{"compound": "Sr5Ga2Ge", "space_group": "I4/mcm", "system": "(112) surface", "method": "r²SCAN", "specific surface energy [J m-2]": 0.5}
{"compound": "(101)-oriented NiHf surface", "space_group": "Pnma, #62", "system": "treated as non-magnetic", "method": "r²SCAN", "specific surface energy [J m-2]": 2.0}
{"compound": "(211)-oriented Ga₃Pt₂Ge surface", "space_group": "Pn-3m, #224", "method": "r²SCAN", "specific surface energy [J m-2]": 1.2}
{"compound": "RhPdAl2", "space_group": "R-3m", "system": "(11-20) surface", "method": "r²SCAN", "specific surface energy [J m-2]": 1.5}
{"compound": "(1-13)-oriented Ta₄Mg₅O₁₅ surface", "space_group": "P1, #1", "method": "r²SCAN", "specific surface energy [J m-2]": 1.2}
{"compound": "Hf5Pt2In4", "space_group": "Pnma", "system": "(100) surface", "method": "r²SCAN", "specific surface energy [J m-2]": 1.7}
{"compound": "(10-3)-oriented Ti₃BN surface", "space_group": "P2₁/m, #11", "method": "r²SCAN", "specific surface energy [J m-2]": 2.4}
{"compound": "(001)-oriented Ga₂CuLi₄SbS₈ surface", "space_group": "P-42m, #111", "method": "r2SCAN+rVV10", "specific surface energy [J m-2]": 0.7}
{"compound": "Fe2AlSi", "space_group": "Fm-3m", "system": "(211) surface", "method": "r²SCAN", "specific surface energy [J m-2]": 2.0}
{"compound": "(100)-oriented Bi₃Y₄Sb surface", "space_group": "Pm-3m, #221", "method": "r2SCAN+rVV10", "specific surface energy [J m-2]": 0.7}
{"compound": "(0001)-oriented 312 MAX phase SnTi₃C₂ surface", "method": "r²SCAN", "specific surface energy [J m-2]": 1.8}
{"compound": "(11-20)-oriented NaGe₁₀MoTe₈Se₄ surface", "space_group": "P3m1, #156", "method": "r2SCAN+rVV10", "specific surface energy [J m-2]": 0.5}